BEEF-vdW on rev-vdW-DF2 geometries predicts that an ordered monolayer of the phosphonic acid C4H11O3P (R-PO(OH)2 → RPO3H* + H*, R = butyl, H* on a surface anion) on clean rutile SnO₂(110) slab (2-molecule cell, 4.66 molecules/nm²) (remark: not checked against measurements; sensitive to the slab's thickness; not every molecule is bonded to the surface; protons moved, so the layer isn't quite the equation's product) has a reaction energy per molecule (from the uncoated surface and the gas, negative if favourable) of -2.26 eV. rev-vdW-DF2 gives an ordered monolayer of the alkyne C6H10 (R-C≡CH → RCC* + ½ H2, R = butyl) on clean Ir(111) (1-molecule cell, 5.24 molecules/nm²) (remark: not checked against measurements; a thicker slab probably binds a little more strongly) a reaction energy per molecule (from the uncoated surface and the gas, negative if favourable) of -1.72 eV and a reaction energy per area (from the uncoated surface and the gas, negative if favourable) of -9.0 eV/nm². r2SCAN+rVV10 on rev-vdW-DF2 geometries predicts that an ordered monolayer of the sulfonic acid C6H6O3S (R-SO3H → RSO3* + H*, R = phenyl, H* on a surface anion) on pristine (0001) surface of hexagonal La₂O₃ (2-molecule cell, 3.74 molecules/nm²) (remark: not checked against measurements; includes a rearrangement of the surface) has a reaction energy per molecule (from the uncoated surface and the gas, negative if favourable) of -3.15 eV. optB88-vdW on rev-vdW-DF2 geometries predicts that an ordered monolayer of the alcohol C8H18O (R-OH → RO* + ½ H2, R = octyl) on clean Al(111) (1-molecule cell, 3.63 molecules/nm²) (remark: not checked against measurements; a thicker slab binds a little more weakly) has a reaction energy per molecule (from the uncoated surface and the gas, negative if favourable) of -2.09 eV. BEEF-vdW on rev-vdW-DF2 geometries gives an ordered monolayer of the alkene C8H7F9 (Si-H* + R-CH=CH2 → Si-CH2CH2R*, R = 1H,1H,2H,2H-perfluorohexyl) on H-passivated Si(111) surface with one H per top-layer Si (1-molecule cell, 2.61 molecules/nm²) (remark: not checked against measurements) a reaction energy per molecule (from the uncoated surface and the gas, negative if favourable) of -1.66 eV. r2SCAN+rVV10 on rev-vdW-DF2 geometries gives an ordered monolayer of the carboxylic acid C11H5F17O2 (R-COOH → RCOO* + H*, R = 1H,1H,2H,2H-perfluorodecyl, H* on a surface anion) on clean rutile TiO₂(110) slab (1-molecule cell, 2.61 molecules/nm²) (remark: not checked against measurements; sensitive to the slab's thickness) a reaction energy per molecule (from the uncoated surface and the gas, negative if favourable) of -2.82 eV. rev-vdW-DF2 gives an ordered monolayer of the carboxylic acid C13H23F3O2 (R-COOH → RCOO* + ½ H2, R = 12,12,12-trifluorododecyl) on clean Au(111) (2-molecule cell, 3.92 molecules/nm²) (remark: not checked against measurements; without the herringbone reconstruction) a reaction energy per molecule (from the uncoated surface and the gas, negative if favourable) of -0.65 eV, a reaction energy per area (from the uncoated surface and the gas, negative if favourable) of -2.6 eV/nm² and a work function of the uncoated surface of 5.49 eV. BEEF-vdW on rev-vdW-DF2 geometries gives an ordered monolayer of the amine C6H7N (R-NH2 → RNH2*, R = phenyl) on clean AlN(101̄0) (1-molecule cell, 3.24 molecules/nm²) (remark: not checked against measurements; protons moved, so the layer isn't quite the equation's product) a reaction energy per molecule (from the uncoated surface and the gas, negative if favourable) of -2.73 eV. rev-vdW-DF2 predicts that an ordered monolayer of the phosphonic acid C10H6F17O3P (R-PO(OH)2 → RPO3H* + ½ H2, R = 1H,1H,2H,2H-perfluorodecyl) on clean Ru(0001) (2-molecule cell, 3.17 molecules/nm²) (remark: not checked against measurements) has a reaction energy per molecule (from the uncoated surface and the gas, negative if favourable) of -2.63 eV, a reaction energy per area (from the uncoated surface and the gas, negative if favourable) of -8.4 eV/nm² and a work function of the uncoated surface of 5.34 eV. r2SCAN+rVV10 on rev-vdW-DF2 geometries predicts that an ordered monolayer of the alcohol C18H38O (R-OH → RO* + ½ H2, R = octadecyl) on clean Co(0001) (2-molecule cell, 5.44 molecules/nm²) (remark: not checked against measurements) has a reaction energy per molecule (from the uncoated surface and the gas, negative if favourable) of -2.21 eV and a work function of the uncoated surface of 5.12 eV. rev-vdW-DF2 predicts that an ordered monolayer of the thiol C7H8S (R-SH → RS* + ½ H2, R = benzyl) on bare Cu(100) (4.51 molecules per nm², 2 per cell) (remark: not checked against measurements; without the metal adatoms that real thiolates bind) has a reaction energy per molecule (from the uncoated surface and the gas, negative if favourable) of -1.80 eV and a reaction energy per area (from the uncoated surface and the gas, negative if favourable) of -8.1 eV/nm². optB88-vdW on rev-vdW-DF2 geometries gives an ordered monolayer of the amine C12H27N (R-NH2 → RNH2*, R = dodecyl) on clean GaN(101̄0) (1-molecule cell, 3.04 molecules/nm²) (remark: not checked against measurements; protons moved, so the layer isn't quite the equation's product) a reaction energy per molecule (from the uncoated surface and the gas, negative if favourable) of -3.47 eV.